Computed values

Crystal & Case & Method & Remark & Result \\
\hline
amorphous SiO$_2$ surface bearing 4.1 OH groups per nm² & reaction O-H* + Si2H6 → O-SiH3* + SiH4, 1.45 nm² cell & r²SCAN+rVV10 & this method missed its lab check on barriers; a higher saddle may lie on the way; an unconfirmed saddle; one patch of a glass that a learned potential made; the slab has a lower form & activation barrier (from the adsorbed state) 1.84 eV; transition-state energy (relative to the separated reactants) 1.33 eV \\
otherwise H-passivated Si(110) surface & reaction Si2H6(g) → Si2H5* + H* (dissociative adsorption) at two bonded surface atoms (bare Si and bare Si), 1.25 nm² cell & HSE06-D3(BJ)//r²SCAN+rVV10 with a CCSD(T) cluster correction & r2SCAN+rVV10 missed its lab check on barriers & activation barrier (from the adsorbed state) 0.40 eV; transition-state energy (relative to the separated reactants) -0.11 eV; reverse barrier 2.37 eV; overall barrier (largest rise from any state to a later one) 0.40 eV \\
Cl/Si(001)-(2×1) with one subsurface Ge atom under the active site & reaction SiH4(g) + Cl* → H* + SiH3Cl(g) (exchange with a surface group; the two bonds swap partners) at a surface Si atom, 2.36 nm² cell & RPBE//r²SCAN+rVV10 & not checked against measurements & activation barrier (from the adsorbed state) 2.06 eV; transition-state energy (relative to the separated reactants) 2.14 eV; reverse barrier (from the adsorbed products) 1.28 eV \\
β-Si$_3$N$_4$(0001) surface with OH and NH densities of 6.0 and 6.0 nm⁻², respectively & reaction Ru(PhEt)(Et-chd) → RuC8H12(H)* + C8H10* (addition of the surface's N-H to its Et-chd ligand and its Ru, with what it took from the surface in brackets, in which further bonds part too; Ru(PhEt)(Et-chd) = (1-ethyl-1,4-cyclohexadiene)(ethylbenzene)ruthenium), 1.50 nm² cell & optB88-vdW//r²SCAN+rVV10 & r2SCAN+rVV10 missed its lab check on barriers; a higher saddle may lie on the way; a lower path may exist; a spin crossing wasn't calculated; the slab has a lower form & activation barrier (from the adsorbed state) 2.52 eV; transition-state energy (relative to the separated reactants) 1.47 eV \\